DFT results

| formula | case | functional | remark | result |
|---|---|---|---|---|
| supported Re cluster (2 atoms) on clean TiO₂(110) in the rutile structure | most stable configuration found, no reaction with the surface | rev-vdW-DF2 | the same calculation in r2SCAN+rVV10 missed its lab check; depends on the slab's thickness | excess energy per atom relative to the bulk metal 3.52 eV; E_b = (E_slab + n E_atom − E_cluster/slab)/n 4.56 eV |
| 5-atom Re cluster adsorbed on Si(111) whose top Si atoms each carry one CH₃ | most stable configuration found, no reaction with the surface | DFT-PBEsol | the same calculation in r2SCAN+rVV10 missed its lab check | excess energy per atom relative to the bulk metal 4.29 eV; E_b = (E_slab + n E_atom − E_cluster/slab)/n 4.50 eV |
| a 5-atom Nb cluster on bare monoclinic HfO2(-111) | lowest form found, unreacted with the surface | DFT-PBEsol | the same calculation in r2SCAN+rVV10 missed its lab check | excess energy per atom relative to the bulk metal 2.00 eV; fragmentation energy into adsorbed clusters of 3 and 2 atoms 2.97 eV |